Calculations on Ga-site Hf (Hf_Ga) in zinc blende GaAs (F-43m, #216) (charge 0, spin 1/2, about D2 symmetry, nucleus: As with 3 Ga at 2.45 to 2.46 Å and 1 Hf at 2.58 Å, 2.58 Å from the atom with the most spin, mean of 4 alike) with DD-PBE0 on HSE06 geometries (remark: the isotropic part lacks core polarization) yield an A_iso(⁷⁵As) of -36.0 MHz and a ⁷⁵As anisotropic hyperfine constant b (A∥ = a + 2b) of 1.67 MHz.